DFT results

rev-vdW-DF2 predicts that 4L-MoS2 (AbA BcB AbA BaB) (atomic planes listed from the bottom, A/B/C for anions and a/b/c for cations) (remark: not checked against measurements; this method probably binds layers somewhat too strongly) has an interlayer binding energy (per interface) of 22.69 meV/Å².